Computed values

Calculations on NaLiPbGeBr₃Cl₃ (space group No. 146) (1/1 superlattice) with GAM yield a hole eff. mass (directional harmonic avg.) of 1.389 m₀.

Calculations on the strontium silver bismuth selenide SrAgBiSe₃ (space group No. 11) with r²SCAN yield a hole eff. mass (directional harmonic avg.) of 1.228 m₀.

With HSE06, we obtain for CsRbAg₂Cd₂Se₄ (space group No. 115) (1/1 superlattice) a formation energy of -0.8 eV atom⁻¹.

With HSE06, we obtain for the aluminum indium gallium arsenide AlInGa₂As₄ (space group No. 6) (1/1 superlattice) an average distance between In and its 4 nearest neighbours of 2.589 Å and an average distance between Al and its 4 nearest neighbours of 2.470 Å.

Calculations on the magnesium manganese selenide MgMnSe₂ (space group No. 123) (3/3 superlattice) with r²SCAN (remark: not the ground state) yield an average volume per atom of 20 A^3/atom.

Calculations on cobalt monosilicide (space group No. 12) with LDA yield a density of states within about 0.4 eV of the Fermi energy of 0.580 states/eV per atom.

With HISS, we obtain for intermetallic TiRhCu₄ (space group No. 216) (remark: doubtful: the average over energy may be far from the value at the Fermi level itself, and can even change the other way) a density of states within about 0.4 eV of the Fermi energy of 0.491 states/eV per atom.

With MS1, we obtain for Fe₂Pt₂NiAuCu₂ (space group No. 115) (1/1 superlattice) a density of states within about 0.4 eV of the Fermi energy of 0.416 states/eV per atom, an electron spin polarization in an energy window around E_F of -36.75 % and a highest spin moment of any atom of 3.227 Bohr magnetons.